Computed values

According to DFT (r2SCAN), a K₃NiO₂(100) slab [P4₂/mnm] (6.0 Å thick film) has a max. atomic spin moment m_s of 0.840 μB.
At the DFT (PBEsol) level, a neutral F monovacancy (site 3 of 4) in F₄HKOTe [P2₁] (32-site supercell) (remark: doubtful: two programs disagree under PBEsol) shows a max. atomic spin moment m_s of 0.161 μB.
According to r2SCAN+rVV10, a F₆LiRbRu(11-20) slab [P312] (7.9 Å thick film) has a max. atomic spin moment m_s of 2.393 μB.
According to TASK, Al₂Br₈Ti [C2/c] has a max. atomic spin moment m_s of 1.722 μB.
According to hybrid DFT (HSE06), a Cr-for-Sc substitution in rock-salt SSc (1/16 substitution) has a max. atomic spin moment m_s of 4.120 μB.
At the DFT (r2SCAN) level, a Mg₄NiO₅(100) slab [C2/m] (17.1 Å thick film) shows a max. atomic spin moment m_s of 1.664 μB.
According to DFT-LDA, Mn3Pt12Ga [P4/mmm] has a max. atomic spin moment m_s of 3.614 μB.
According to DFT (PBEsol), Cl₄I₂K₂Mn [I4/mmm] has a max. atomic spin moment m_s of 2.930 μB.
At the DFT (r2SCAN) level, AlCr [Fd-3m] shows a max. atomic spin moment m_s of 2.965 μB.
According to rVV10, Br₂CoCrTe₂ [P-1] has a max. atomic spin moment m_s of 2.990 μB and a mixing energy relative to CoTeBr and CrTeBr in the C2/m structure of 25.05 meV/atom.
At the hybrid DFT (HSE06) level, a Mn-for-Zn substitution in Ba₂O₃Zn [C2/c] (1/4 substitution) (remark: doubtful: differences from other cells or methods may come from unequal k-meshes, smearings or other settings) shows a max. atomic spin moment m_s of 4.104 μB.
At the DFT-LDA level, BiMnNa [P4/nmm] shows a max. atomic spin moment m_s of 3.506 μB. Measurements on BiMnNa (P4/nmm) find an ordered moment of 4.58 μB (PbFCl type, for Mn, extrapolated to 0 K).
At the DFT (r2SCAN) level, Cl₆HgMnRb₂ [R-3] (remark: not the ground state) shows a max. atomic spin moment m_s of 4.518 μB.
According to HISS, AgBaTe₃V [P2₁/m] has a max. atomic spin moment m_s of 2.232 μB.
At the r2SCAN+rVV10 level, a F₆LiRbRh(11-20) slab [P312] (7.9 Å thick film) shows a max. atomic spin moment m_s of 0.617 μB.
At the HISS level, TbAgTe2 [P-421m] (remark: not the ground state) shows a max. atomic spin moment m_s of 6.024 μB.